Calculated properties

At the transition-state theory on ωB97M-V//r2SCAN+rVV10 level, the reaction Si-H* + SiH3Me → Si-SiH2Me* + H2 (SiH3Me = methylsilane) on (110)-oriented silicon terminated with one hydrogen per topmost surface atom (A = 1.25 nm², P = 10 Pa) (remark: not checked against measurements) shows a log10 of the first-order rate constant for desorption of the gaseous product in s⁻¹ at 250 °C of 11.6. According to HSE06 on r2SCAN geometries, an O atom (bonded to 2 In and 1 Ga; 2.95 Å from the defect) at interstitial H (charge -1; as H on metal; nearest metals Ga at 1.7 Å, Zn at 1.7 Å, In at 3.0 Å, Ga at 3.0 Å and In at 3.2 Å) in In-Ga-Zn oxide (amorphous, 2:2:1 metal atomic ratio) (remark: such values missed their lab check; a learned potential made the glass; usually not the lowest form at this charge; includes a lasting rearrangement of the glass) has a nuclear quadrupole coupling constant C_Q of ¹⁷O of 5.37 MHz. At the hybrid DFT (HSE06) level, the Vac_In–Vac_P center in cubic indium monophosphide [F-43m] (charge +1, spin 1/2, about Cs symmetry, nucleus: P with 3 In at 2.51 to 2.53 Å, 3.98 Å from the atom with the most spin, mean of 2 alike) (remark: the isotropic part lacks core polarization) shows an A_iso(³¹P) of 68.8 MHz and an axial hyperfine parameter b of phosphorus-31 (with A∥ = a + 2b) of 7.58 MHz. At the LAK on r2SCAN geometries level, a Ga atom (bonded to 4 O; to 5 O without the defect; 3.89 Å from the defect) at interstitial H (charge -1; as H on metal; nearest metals Ga at 1.6 Å, Ga at 2.3 Å, Ga at 2.6 Å, Ga at 2.7 Å and Ga at 3.1 Å) in Ga2O3 in the amorphous state (remark: such values missed their lab check; a learned potential made the glass; usually not the lowest form at this charge; includes a lasting rearrangement of the glass) shows a ⁷¹Ga C_Q of -17.1 MHz. At the r2SCAN+rVV10 level, a neutral Si atom on P's site in mixed-dimer (2×4) reconstruction of clean InP(001) (surface supercell of 2.77 nm²) (remark: a carrier lies partly on the slab's underside) shows a Bader charge of the Si atom (in the top atomic layer) of -0.34 e, a Bader charge of the Si atom (in the third atomic layer) of -0.49 e, a Bader charge of the Si atom (in the fifth atomic layer) of -0.42 e and a Bader charge of the Si atom (in the seventh atomic layer) of -0.43 e. According to DFT (r2SCAN), wurtzite AlN with 16.7% Zn and 16.7% Ti on the cation sublattice ((0001) film, -1% epitaxial strain, one Al32Zn8Ti8N48 SQS supercell) (remark: not checked against measurements) has an a-axis lattice constant of 3.136 Å and a unit-cell parameter c of 5.078 Å. According to r2SCAN+rVV10, a full inhibitor layer of acetic acid (bound by AcOH + OH* → C2H3O2* + H2O) on hydroxylated monoclinic ZrO2 (-111) surface with a bridging OH density of 4.5 nm⁻² (grafting density 4.5 molecules/nm², 1.33 nm² simulation cell) has a mean surface-adsorbate O-Zr bond length of 2.29 Å, a mean surface-adsorbate C-Zr bond length of 2.72 Å, a mean qB of the largest adsorbed fragment of each molecule of -0.75 e and a Δμ per cell vs. the uninhibited surface (positive for positive end outward) of 0.62 e Å. According to r2SCAN ΔSCF, a Zn atom (neighbours O at 1.89, 1.92 and 1.92 Å; nearest metal Zn at 3.06 Å; 2.65 Å from the defect) at an O vacancy (charge +2; the missing O was bonded to 1 In and 3 Zn; nearest metals In at 2.3 Å, Zn at 2.4 Å, Zn at 2.5 Å, Zn at 2.7 Å and Zn at 3.3 Å) in amorphous In-Zn-O with In:Zn = 1:2 (remark: not checked against measurements; a learned potential made the glass; without the cell's charged background, about 0.2 eV higher per unit of positive charge) has a XPS chemical shift ΔEb of the Zn 2p level relative to its mean in the defect-free film of 0.65 eV.